Calculated properties

According to r2SCAN, cubic Ca2Sn (space group Fm-3m, no. 225) has a bulk modulus B of 33 GPa.